Simulation summary

We ran r2SCAN + a Boltzmann size-effect model on ScNi2In (Fm-3m) ((001) top surface, current along [110], single crystal with fully diffuse surfaces) (remark: not checked against measurements; its bulk resistivity comes from a calculation that missed its lab check) and found that its electrical resistivity at T = 295 K for a square cross-section interconnect line with 5 nm width is 35.7 micro-ohm cm, its electrical resistivity at T = 295 K for a square cross-section interconnect line with 10 nm width is 24.6 micro-ohm cm and its electrical resistivity at T = 295 K for a square cross-section interconnect line with 20 nm width is 19.3 micro-ohm cm.

When hexagonal rhenium diboride (J ⟂ [1-100] within the (11-20) surface plane, single crystal, Fuchs-Sondheimer-type diffuse surfaces with p = 0) is calculated with r2SCAN + a Boltzmann size-effect model (remark: not checked against measurements; its bulk resistivity comes from a calculation that missed its lab check), the electrical resistivity at T = 295 K for a square cross-section interconnect line with 5 nm width is 7.31 micro-ohm cm, the electrical resistivity at T = 295 K for a square cross-section interconnect line with 10 nm width is 5.08 micro-ohm cm and the electrical resistivity at T = 295 K for a square cross-section interconnect line with 20 nm width is 3.94 micro-ohm cm.

We ran r2SCAN + a Boltzmann size-effect model on Hf2PbC (P63/mmc) (averaged over orientations, single crystal with fully diffuse surfaces) (remark: not checked against measurements; its bulk resistivity comes from a calculation that missed its lab check) and found that its electrical resistivity at T = 295 K for a square cross-section interconnect line with 5 nm width is 69.0 micro-ohm cm, its electrical resistivity at T = 295 K for a square cross-section interconnect line with 10 nm width is 46.9 micro-ohm cm, its electrical resistivity at T = 295 K for a square cross-section interconnect line with 20 nm width is 35.8 micro-ohm cm and its electrical resistivity at T = 295 K for a square cross-section interconnect line with 50 nm width is 29.4 micro-ohm cm.

We ran r2SCAN + a Boltzmann size-effect model on LaPd (#63) (J ∥ [10-1] on (101), single crystal, Fuchs-Sondheimer-type diffuse surfaces with p = 0) (remark: not checked against measurements; its bulk resistivity comes from a calculation that missed its lab check) and found that its electrical resistivity at T = 295 K for a square cross-section interconnect line with 5 nm width is 41.9 micro-ohm cm, its electrical resistivity at T = 295 K for a square cross-section interconnect line with 10 nm width is 30.5 micro-ohm cm and its electrical resistivity at T = 295 K for a square cross-section interconnect line with 20 nm width is 24.9 micro-ohm cm.

We ran r2SCAN + a Boltzmann size-effect model on osmium (#194) (J ∥ [-12-10] on (10-10), single crystal, Fuchs-Sondheimer-type diffuse surfaces with p = 0) (remark: not checked against measurements) and found that its electrical resistivity at T = 295 K for a square cross-section interconnect line with 5 nm width is 17.2 micro-ohm cm, its electrical resistivity at T = 295 K for a square cross-section interconnect line with 10 nm width is 13.0 micro-ohm cm and its electrical resistivity at T = 295 K for a square cross-section interconnect line with 20 nm width is 10.7 micro-ohm cm.

We ran r2SCAN + a Boltzmann size-effect model on hexagonal close-packed zinc (J ⟂ [1-100] within the (11-20) surface plane, single crystal, Fuchs-Sondheimer-type diffuse surfaces with p = 0) (remark: not checked against measurements) and found that its electrical resistivity at T = 295 K for a square cross-section interconnect line with 5 nm width is 20.7 micro-ohm cm, its electrical resistivity at T = 295 K for a square cross-section interconnect line with 10 nm width is 14.3 micro-ohm cm and its electrical resistivity at T = 295 K for a square cross-section interconnect line with 20 nm width is 10.9 micro-ohm cm.

We ran r2SCAN + a Boltzmann size-effect model on FeB-type titanium monoboride (J ∥ [001] on (110), single crystal, Fuchs-Sondheimer-type diffuse surfaces with p = 0) (remark: not checked against measurements; its bulk resistivity comes from a calculation that missed its lab check) and found that its electrical resistivity at T = 295 K for a square cross-section interconnect line with 5 nm width is 57.0 micro-ohm cm, its electrical resistivity at T = 295 K for a square cross-section interconnect line with 10 nm width is 38.7 micro-ohm cm and its electrical resistivity at T = 295 K for a square cross-section interconnect line with 20 nm width is 29.8 micro-ohm cm.

We ran r2SCAN + a Boltzmann size-effect model on CaRh2Ge2 (I4/mmm) ((111) top surface, current in that plane and perpendicular to [1-10], single crystal with fully diffuse surfaces) (remark: not checked against measurements; its bulk resistivity comes from a calculation that missed its lab check) and found that its electrical resistivity at T = 295 K for a square cross-section interconnect line with 5 nm width is 34.5 micro-ohm cm, its electrical resistivity at T = 295 K for a square cross-section interconnect line with 10 nm width is 21.7 micro-ohm cm and its electrical resistivity at T = 295 K for a square cross-section interconnect line with 20 nm width is 15.3 micro-ohm cm.

When TiAl3-type TaPd3 (orientation-averaged, single crystal, diffuse surface scattering (p = 0)) is calculated with r2SCAN + a Boltzmann size-effect model (remark: not checked against measurements; its bulk resistivity comes from a calculation that missed its lab check), the electrical resistivity at T = 295 K for a square cross-section interconnect line with 5 nm width is 40.5 micro-ohm cm, the electrical resistivity at T = 295 K for a square cross-section interconnect line with 10 nm width is 25.2 micro-ohm cm, the electrical resistivity at T = 295 K for a square cross-section interconnect line with 20 nm width is 17.4 micro-ohm cm and the electrical resistivity at T = 295 K for a square cross-section interconnect line with 50 nm width is 12.7 micro-ohm cm.

When Ca2MgPd2 (Immm) ((001) top surface, current along [100], single crystal with fully diffuse surfaces) is calculated with r2SCAN + a Boltzmann size-effect model (remark: not checked against measurements; its bulk resistivity comes from a calculation that missed its lab check), the electrical resistivity at T = 295 K for a square cross-section interconnect line with 5 nm width is 23.8 micro-ohm cm, the electrical resistivity at T = 295 K for a square cross-section interconnect line with 10 nm width is 15.0 micro-ohm cm and the electrical resistivity at T = 295 K for a square cross-section interconnect line with 20 nm width is 10.4 micro-ohm cm.

When B20 PtAl (#198) (J ∥ [10-1] on (111), single crystal, Fuchs-Sondheimer-type diffuse surfaces with p = 0) is calculated with r2SCAN + a Boltzmann size-effect model (remark: not checked against measurements; its bulk resistivity comes from a calculation that missed its lab check; leaves out conduction by topological surface states), the electrical resistivity at T = 295 K for a square cross-section interconnect line with 5 nm width is 105 micro-ohm cm, the electrical resistivity at T = 295 K for a square cross-section interconnect line with 10 nm width is 63.4 micro-ohm cm and the electrical resistivity at T = 295 K for a square cross-section interconnect line with 20 nm width is 42.3 micro-ohm cm.

When YCo2Si2 (#139) (J ⟂ [1-10] within the (111) surface plane, single crystal, Fuchs-Sondheimer-type diffuse surfaces with p = 0) is calculated with r2SCAN + a Boltzmann size-effect model (remark: not checked against measurements; its bulk resistivity comes from a calculation that missed its lab check), the electrical resistivity at T = 295 K for a square cross-section interconnect line with 5 nm width is 25.8 micro-ohm cm, the electrical resistivity at T = 295 K for a square cross-section interconnect line with 10 nm width is 17.1 micro-ohm cm and the electrical resistivity at T = 295 K for a square cross-section interconnect line with 20 nm width is 12.7 micro-ohm cm.

When Au (Fm-3m) (averaged over orientations, single crystal with fully diffuse surfaces) is calculated with r2SCAN + a Boltzmann size-effect model (remark: not checked against measurements), the electrical resistivity at T = 295 K for a square cross-section interconnect line with 5 nm width is 19.4 micro-ohm cm, the electrical resistivity at T = 295 K for a square cross-section interconnect line with 10 nm width is 11.1 micro-ohm cm, the electrical resistivity at T = 295 K for a square cross-section interconnect line with 20 nm width is 6.93 micro-ohm cm and the electrical resistivity at T = 295 K for a square cross-section interconnect line with 50 nm width is 4.38 micro-ohm cm.

When VIr3 (#221) (orientation-averaged, single crystal, diffuse surface scattering (p = 0)) is calculated with r2SCAN + a Boltzmann size-effect model (remark: not checked against measurements; its bulk resistivity comes from a calculation that missed its lab check), the electrical resistivity at T = 295 K for a square cross-section interconnect line with 5 nm width is 32.1 micro-ohm cm, the electrical resistivity at T = 295 K for a square cross-section interconnect line with 10 nm width is 21.5 micro-ohm cm, the electrical resistivity at T = 295 K for a square cross-section interconnect line with 20 nm width is 16.0 micro-ohm cm and the electrical resistivity at T = 295 K for a square cross-section interconnect line with 50 nm width is 12.8 micro-ohm cm.

We ran r2SCAN + a Boltzmann size-effect model on L12 zirconium trialuminide (#221) (J ⟂ [001] within the (110) surface plane, single crystal, Fuchs-Sondheimer-type diffuse surfaces with p = 0) (remark: not checked against measurements; its bulk resistivity comes from a calculation that missed its lab check) and found that its electrical resistivity at T = 295 K for a square cross-section interconnect line with 5 nm width is 27.3 micro-ohm cm, its electrical resistivity at T = 295 K for a square cross-section interconnect line with 10 nm width is 18.6 micro-ohm cm and its electrical resistivity at T = 295 K for a square cross-section interconnect line with 20 nm width is 14.1 micro-ohm cm.

When Ti2PbC MAX phase (J ∥ [-12-10] on (10-11), single crystal, Fuchs-Sondheimer-type diffuse surfaces with p = 0) is calculated with r2SCAN + a Boltzmann size-effect model (remark: not checked against measurements; its bulk resistivity comes from a calculation that missed its lab check), the electrical resistivity at T = 295 K for a square cross-section interconnect line with 5 nm width is 29.6 micro-ohm cm, the electrical resistivity at T = 295 K for a square cross-section interconnect line with 10 nm width is 21.9 micro-ohm cm and the electrical resistivity at T = 295 K for a square cross-section interconnect line with 20 nm width is 18.1 micro-ohm cm.